Calculated properties

According to B3LYP-D4/C-PCM, the second intermediate in the aqueous cleavage of the Hf-O bond of Hf(OH)3-OHf(OH)3 (a cluster model of HfO2) by HF (4 further explicit waters, etchant at 1 mol/L, a path on which the metal first binds the new group; at this point: with the bond whole and a new group other than water on the metal) has a length of the Hf–O bond to the leaving group of 2.505 Å, an internuclear separation R(Hf–F) of the new bond of 2.019 Å and a ∠(new ligand–central atom–leaving group) of 82 deg.